## Ge4P5N3 (R3)
SCAN+rVV10 results
remark: doubtful: it includes the strain energy of another functional's geometry
ΔE_mix vs. Pa-3 GeN2 and Pa-3 GeP2: 141.1 meV atom⁻¹

## Ge2P3N (P21)
DFT (PBEsol) results
remark: doubtful: the cell and its end members may not have kept one structure
ΔE_mix vs. Pa-3 GeN2 and Pa-3 GeP2: 103.3 meV atom⁻¹